Computed values

Calculations on N1 Ti1 with GGA-PBE yield an electronic density of states near the Fermi level (within about 0.2 eV) of 0.427 states/eV per atom and a mean Fermi velocity ⟨v_F⟩ of 6.982 10⁵ m/s.
With GGA-PBEsol, we obtain for L12 Cu₃Au an electronic density of states near the Fermi level (within about 0.2 eV) of 0.292 states/eV per atom, a mean Fermi velocity ⟨v_F⟩ of 8.536 10⁵ m/s, an arithmetic mean of the Voigt and Reuss shear moduli of 56.26 GPa, a polycrystalline Young's modulus (Hill) of 152.1 GPa, an elastic stiffness c11 of 215.3 GPa and an elastic stiffness c12 of 148.9 GPa. When it is measured, the C11 is 190.7 GPa (single crystal) and the C12 is 138.3 GPa (fcc, single crystal, ordered). When Cu3Au (fcc, Fm-3m) is measured, the Young's modulus is 114.74 GPa (polycrystal).
Calculations on Ti3Al5 (P4/mmm) with LDA yield an electronic density of states near the Fermi level (within about 0.2 eV) of 0.672 states/eV per atom.
With GGA-PBE, we obtain for hexagonal Mo1 P1 (P6̄m2) (P = 2.5 GPa) an electronic density of states near the Fermi level (within about 0.2 eV) of 0.396 states/eV per atom and a mean Fermi velocity ⟨v_F⟩ of 6.121 10⁵ m/s.
With GGA-PBEsol, we obtain for monoclinic Ba1 Cs1 (C2/m) (under uniaxial strain of +0.5% in the [010] direction) an electronic density of states near the Fermi level (within about 0.2 eV) of 1.445 states/eV per atom, an E_strain of 0.006 meV atom⁻¹ and a σ (uniaxial, tension positive) of 0.023 GPa.
Calculations on tetragonal Ag1 Se3 (P4/mmm) with PBE+D3(BJ) yield an electronic density of states near the Fermi level (within about 0.2 eV) of 0.435 states/eV per atom and a mean Fermi velocity ⟨v_F⟩ of 10.74 10⁵ m/s.
Calculations on hexagonal Cr1 P1 (P6₃/mmc) with GGA-PBE yield an electronic density of states near the Fermi level (within about 0.2 eV) of 0.728 states/eV per atom, a mean Fermi velocity ⟨v_F⟩ of 3.689 10⁵ m/s, an electron spin polarization in an energy window around E_F of 35.05 % and a largest local spin magnetic moment μ_spin of 2.773 μ_B.
With r²SCAN, we obtain for orthorhombic O4 Ti1 W1 (Cmmm) ((001) in-plane biaxial strain of +1.2%) an electronic density of states near the Fermi level (within about 0.2 eV) of 0.615 states/eV per atom.
With r²SCAN, we obtain for Sr2Pd4As2SbP (P4mm) (+2.4% biaxial strain in the (100) plane) an electronic density of states near the Fermi level (within about 0.2 eV) of 0.427 states/eV per atom, an E_strain of 10.84 meV atom⁻¹ and a ⟨σ_∥⟩ (tension positive) of 3.529 GPa.
Calculations on cubic Co2 Zr1 (Fd3̄m) with LDA yield an electronic density of states near the Fermi level (within about 0.2 eV) of 1.159 states/eV per atom.
Calculations on LaB6 (Pm-3m) (+1.5% uniaxial strain along [001]) with SCAN yield an electronic density of states near the Fermi level (within about 0.2 eV) of 0.126 states/eV per atom, an E_strain of 3.332 meV atom⁻¹ and a σ (uniaxial, tension positive) of 7.138 GPa.
Calculations on tetragonal Ga1 Pt6 Sb1 (P4/mmm) with r2SCAN+rVV10 yield an electronic density of states near the Fermi level (within about 0.2 eV) of 0.379 states/eV per atom.
Calculations on an isolated sheet of O4 Ti1 V1 with GGA-PBE yield an electronic density of states near the Fermi level (within about 0.2 eV) of 0.559 states/eV per atom and an electron spin polarization in an energy window around E_F of 99.95 %.
With r²SCAN, we obtain for hexagonal Pb1 Ti3 (P6₃/mmc) ((0001) in-plane biaxial strain of +2.4%) an electronic density of states near the Fermi level (within about 0.2 eV) of 1.143 states/eV per atom, an E_strain of 12.41 meV atom⁻¹ and a ⟨σ_∥⟩ (tension positive) of 4.523 GPa.
Calculations on trigonal Cr1 Ge1 O6 Sr2 (P3̄m1) with BLYP yield an electronic density of states near the Fermi level (within about 0.2 eV) of 0.470 states/eV per atom, an electron spin polarization in an energy window around E_F of 100 % and a largest local spin magnetic moment μ_spin of 1.892 μ_B.
Calculations on monoclinic Pt1 Se4 Ta1 (C2/m) (P = 4 GPa) with LDA yield an electronic density of states near the Fermi level (within about 0.2 eV) of 0.571 states/eV per atom.